1. (101)-oriented tetragonal U2Cu4As5 surface in I4/mmm, #139, 11.7 Å thick: GGA-PBEsol DOS near E_F (about ±0.2 eV) 1.119 states/eV per atom, spin polarization near the Fermi level 82.36 %, largest atomic spin magnetic moment 1.969 μ_B
2. tetragonal HfPd2Cu in P4/mmm, #123: r2SCAN+SOC DOS near E_F (about ±0.4 eV) 0.300 states/eV per atom
3. rhombohedral LaPdRh3Hg in R3m, #160: MACE-MPA-0 (machine-learned potential) shear sound speed (polycrystalline) 1.779 km s⁻¹, Θ_D (elastic) 224.7 K
4. orthorhombic Mg3ZrPt2 in Pmc2_1, #26: r²SCAN DOS near E_F (about ±0.4 eV) 0.478 states/eV per atom
5. 14H polytype of lead iodide, sheet, thickness of 4 layers: HISS ionization potential 6.97 eV
6. (11-20)-oriented trigonal SrCaZn2Si2 surface in P-3m1, #164, 10.5 Å thick: r²SCAN mean nearest-neighbour (NN) spacing 2.642 Å, separation of the film's two opposite outermost atomic planes 8.618 Å, shortest interatomic distance d_min 2.358 Å
7. Ag2In2SeTe3 in C2, Bi substituting for Te (site 1 of 2), 1 in 12: r²SCAN net spin magnetic moment per cell 1 μ_B, largest atomic spin magnetic moment 0.306 μ_B
8. tetragonal HfTi2Pt4Sb4 in I-42m, #121: HSE calculated width of the largest electronic gap close to E_F 1.474 eV, calculated energy gap between occupied and unoccupied states 1.474 eV
9. wurtzite magnesium selenide in P6_3mc, #186, Hf_Mg defect, 1 out of 24: GGA-PBEsol (remark: doubtful: the moment doesn't fit the electron count, so bands are partly filled on this k-mesh) net spin magnetic moment per cell 1.75 μ_B, largest atomic spin magnetic moment 0.779 μ_B
10. (0001)-oriented rhombohedral MgMn2F6 surface in R-3, #148, 15.2 Å thick: GGA-PBEsol (remark: doubtful: the cell's symmetry or starting geometry may have kept it from a lower structure) ionization potential 6.26 eV
11. rhombohedral YAgAl4Ge2 in R-3m, #166: HSE (remark: doubtful: it includes the strain energy of another functional's geometry) ΔE_f -0.31 eV/atom
12. orthorhombic Sr2MnNi3Ge4 in C222, #21, Fe_Ni defect (5-fold site), 1 out of 9: PET-OMat-S (machine-learned potential) substitution energy E_sub 0.97 eV
13. TiAu2Al, (110) film, with a thickness of about 9 Å: GGA-PBEsol a 4.312 Å, lattice constant b 6.954 Å, mean nearest-neighbour (NN) spacing 2.698 Å, thickness between the outermost atoms 6.755 Å
14. monoclinic NiNb2S6 in C2/m, #12, sheet, thickness of 2 layers: HISS (remark: doubtful) calculated band-gap energy 0.29 eV
15. monoclinic TiTaNb3C4 in Cm, #8: GGA-PBEsol V/N 12.0 Å3/atom
16. monoclinic Cd5SSe2Te2 in Cm, #8, Sb_Se defect (site 1 of 2), 1 out of 6: GGA-PBEsol calculated width of the largest electronic gap close to E_F 0.356 eV, calculated energy gap between occupied and unoccupied states 0.000 eV